Calculated properties

r2SCAN + SOC run on Co4O8Sr (C2/m) finished: MCA constant = 0.0035 MJ/m³, magnetocrystalline anisotropy energy = 0.0018 meV per magnetic atom